When a S atom occupying an O lattice site adjacent to a S atom occupying an O lattice site in monoclinic hafnium oxide [P2<sub>1</sub>/c] (charge +1, spin 1/2, on the O site with 3 Hf at a mean 2.08 Å and the O site with 3 Hf at a mean 2.08 Å, about C1 symmetry, nucleus: Hf with 6 O at 2.04 to 2.25 Å and 1 S at 2.55 Å, 5.09 Å from the atom with the most spin) is calculated with DD-PBE0 on HSE06 geometries (remark: this charge is never the stable one; the isotropic part lacks core polarization), the A<sub>iso</sub>(¹⁷⁷Hf) is 89.3 MHz and the dipolar ¹⁷⁷Hf hyperfine coupling constant T (A∥ = a<sub>iso</sub> + 2T) is 9.81 MHz.